Calculated properties

| formula | case | theory | remark | isotropic hyperfine coupling constant of ⁶⁷Zn [MHz] | ⁶⁷Zn dipolar hyperfine coupling T (A∥ = a_iso + 2T) [MHz] |
|---|---|---|---|---|---|
| wurtzite ZnO | Ag at the Zn position, charge +1, spin 1, about Cs symmetry, nucleus: Zn with 4 O at 1.95 to 2.03 Å, 3.24 Å from the atom with the most spin | DD-PBE0 on HSE06 geometries | the isotropic part lacks core polarization | -5.46 | 0.53 |